Simulation summary

Hf₄O (No. 221), spin-unpolarized; DFT (r2SCAN); formation energy per atom: -1.11 eV/atom
InGaO₃ (No. 73); DFT (r2SCAN); ρ_calc: 6.73 g cm⁻³; formation energy with respect to competing phases: 66 meV per atom; cohesive energy (E_coh): 4.66 eV/atom
Lu₃Os₂Ga₉ (No. 71); DFT (r2SCAN); ρ_calc: 10.66 g cm⁻³; formation energy with respect to competing phases: 36 meV per atom; cohesive energy (E_coh): 4.41 eV/atom; density of states at the Fermi level: 0.26 per eV per atom
AlWCl₈ (No. 63), (1 1 0) face; DFT (r2SCAN); energy of hydrogen adsorption with the regularized-restored SCAN (r²SCAN) functional: 0.85 eV; energy of sulfur adsorption with the regularized-restored SCAN (r²SCAN) functional: 0.90 eV; E_ads(H) − E_ads(S) (r2SCAN): -0.06 eV
TlCaHfF₇ (No. 63); DFT (r2SCAN); formation energy per atom: -3.74 eV/atom
Hf₂Al (No. 140), (0 0 1) face; DFT (r2SCAN); surface energy γ: 2.08 J/m²
ScGeTe4 (Cmc21), (010) surface; the study of adsorption in HSE06+D4 (starting from r2SCAN+rVV10's structures); ΔE_ads(CO) at the HSE06-D4 level: -0.13 eV
orthorhombic LaTaO₄; DFT (r2SCAN); ρ_calc: 7.76 g cm⁻³; formation energy with respect to competing phases: -49 meV per atom; cohesive energy (E_coh): 7.39 eV/atom